With r²SCAN+rVV10, we obtain for a cluster of 6 Ag atoms on a MoSe2 monolayer (minimum-energy configuration found, non-reacted with the surface) (remark: this method missed its lab check) an average adatom–adatom binding energy per atom of the cluster, isolated-adatom reference (positive = attractive) of 1.12 eV, an energy per atom relative to the bulk metal of 1.20 eV, an energy released per atom on forming the adsorbed cluster from free gas-phase atoms (positive if exothermic) of 1.97 eV, a fragmentation energy, N → 4 + 2 atoms, both fragments adsorbed of 2.24 eV and a fragmentation energy, N → 3 + 3 atoms, both fragments adsorbed of 2.49 eV.

Calculations on Nb6 cluster on freestanding monolayer MoS2 with one in 16 top S atoms missing (minimum-energy configuration found, non-reacted with the surface) with r²SCAN+rVV10 (remark: this method missed its lab check; each separated part has a vacancy of its own; rests on an intact structure that is metastable against reacting with the surface) yield an average adatom–adatom binding energy per atom of the cluster, isolated-adatom reference (positive = attractive) of -0.53 eV, a dissociation energy for loss of one atom as an isolated adatom of 0.15 eV, a fragmentation energy, N → 4 + 2 atoms, both fragments adsorbed of 0.41 eV and a fragmentation energy, N → 3 + 3 atoms, both fragments adsorbed of 1.45 eV.

Calculations on a cluster of 4 Nb atoms on adsorbate-free Ge(100) in the p(2×2) buckled-dimer reconstruction (minimum-energy configuration found, non-reacted with the surface) with HSE06+D3(BJ)//r²SCAN+rVV10 (remark: the same calculation in r2SCAN+rVV10 missed its lab check; may include a change of the surface itself; an atom lies within the surface; the flat form isn't level) yield an average adatom–adatom binding energy per atom of the cluster, isolated-adatom reference (positive = attractive) of 0.57 eV.

Calculations on the Pt cluster of 6 atoms on β-Si3N4(10-10) carrying 4.5 NH2/nm² and 4.5 NH/nm² (minimum-energy configuration found, non-reacted with the surface) with PBEsol (remark: the same calculation in r2SCAN+rVV10 missed its lab check; an atom lies within the surface; a lower flat form between the capping groups may have been missed; rests on an intact structure that is metastable against reacting with the surface; the flat form isn't level) yield an average adatom–adatom binding energy per atom of the cluster, isolated-adatom reference (positive = attractive) of 1.29 eV.

Calculations on Co_3/SiO2(101) (α-cristobalite, 4.9 NH2 nm⁻²) (minimum-energy configuration found, non-reacted with the surface) with rev-vdW-DF2 (remark: the same calculation in r2SCAN+rVV10 missed its lab check; may include a change of the surface itself; the surface is metastable, as it has a lower form; the flat form isn't level) yield an average adatom–adatom binding energy per atom of the cluster, isolated-adatom reference (positive = attractive) of 0.60 eV, an energy per atom relative to the bulk metal of 2.73 eV and an energy released per atom on forming the adsorbed cluster from free gas-phase atoms (positive if exothermic) of 2.44 eV.

With rev-vdW-DF2, we obtain for Ni_2/TiO2(110) (rutile, clean surface) (minimum-energy configuration found, non-reacted with the surface) (remark: the same calculation in r2SCAN+rVV10 missed its lab check; depends on the slab's thickness) an average adatom–adatom binding energy per atom of the cluster, isolated-adatom reference (positive = attractive) of 0.15 eV, a dissociation energy for loss of one atom as an isolated adatom of 0.30 eV and an energy per atom relative to the bulk metal of 1.98 eV.

With PBEsol, we obtain for the clean RuO2(110) surface with an adsorbed Sn_5 cluster (minimum-energy configuration found, non-reacted with the surface) (remark: the same calculation in r2SCAN+rVV10 missed its lab check; the slab's magnetism may be an artefact) an average adatom–adatom binding energy per atom of the cluster, isolated-adatom reference (positive = attractive) of -0.02 eV, a dissociation energy for loss of one atom as an isolated adatom of 0.06 eV and a fragmentation energy, N → 3 + 2 atoms, both fragments adsorbed of -0.01 eV.

With r²SCAN+rVV10, we obtain for a 5-atom Sn cluster on Ag(111) (lowest form found, unreacted with the surface) (remark: this method missed its lab check) an average adatom–adatom binding energy per atom of the cluster, isolated-adatom reference (positive = attractive) of 0.65 eV, a dissociation energy for loss of one atom as an isolated adatom of 0.77 eV, an energy released per atom on forming the adsorbed cluster from free gas-phase atoms (positive if exothermic) of 3.62 eV and a fragmentation energy, N → 3 + 2 atoms, both fragments adsorbed of 0.80 eV.

With r²SCAN+rVV10, we obtain for Fe_4 cluster adsorbed on Ti(0001) (minimum-energy configuration found, non-reacted with the surface) (remark: this method missed its lab check; the slab's magnetism may be an artefact; its magnetic state differs between methods) an average adatom–adatom binding energy per atom of the cluster, isolated-adatom reference (positive = attractive) of 0.36 eV, an energy per atom relative to the bulk metal of 0.62 eV, an energy released per atom on forming the adsorbed cluster from free gas-phase atoms (positive if exothermic) of 4.27 eV and a fragmentation energy, N → 2 + 2 atoms, both fragments adsorbed of 0.58 eV.

Calculations on a 5-atom Mn cluster on bare CoSi2(111), ending in a Si-Co-Si trilayer (lowest form found, unreacted with the surface) with r²SCAN+rVV10 (remark: this method missed its lab check; the flat form isn't level) yield an average adatom–adatom binding energy per atom of the cluster, isolated-adatom reference (positive = attractive) of -0.85 eV, a dissociation energy for loss of one atom as an isolated adatom of -1.69 eV and an energy released per atom on forming the adsorbed cluster from free gas-phase atoms (positive if exothermic) of 3.70 eV.

Calculations on Pd 2-mer on Si(111) with a complete CH3 termination of one CH3 on every top Si atom (minimum-energy configuration found, non-reacted with the surface) with rev-vdW-DF2 (remark: the same calculation in r2SCAN+rVV10 missed its lab check; may include a change of the surface itself; an atom lies within the surface; the lowest form lies wholly beneath the top layer; a much lower form may have been missed; rests on an intact structure that is metastable against reacting with the surface; a lower structure may have been missed; the heaped form may be barely stable, or a saddle; the flat form isn't level) yield an average adatom–adatom binding energy per atom of the cluster, isolated-adatom reference (positive = attractive) of 0.07 eV and a dissociation energy for loss of one atom as an isolated adatom of 0.14 eV.

Calculations on a 4-atom Nb cluster on bare WC(0001), ending in W (lowest form found, unreacted with the surface) with RPBE (remark: the same calculation in r2SCAN+rVV10 missed its lab check) yield an average adatom–adatom binding energy per atom of the cluster, isolated-adatom reference (positive = attractive) of 0.45 eV, a dissociation energy for loss of one atom as an isolated adatom of 0.64 eV, an energy per atom relative to the bulk metal of 0.59 eV, an energy released per atom on forming the adsorbed cluster from free gas-phase atoms (positive if exothermic) of 5.80 eV and a fragmentation energy, N → 2 + 2 atoms, both fragments adsorbed of 0.73 eV.